Within r2SCAN with HSE06 band edges, interstitial Si in zinc-blende CdS in F-43m (in the growth that favours it most, with chemical potentials relative to the elements of 0 eV for Si) (remark: a lower state may be missing; not checked against measurements) is found to have a defect formation energy of the +1 charge state for EF at the valence band edge of 1.86 eV, a defect formation energy of the 0 charge state for EF at the valence band edge of 3.64 eV, a defect formation energy of the -1 charge state for EF at the valence band edge of 5.98 eV and a defect formation energy of the -2 charge state for EF at the valence band edge of 8.79 eV.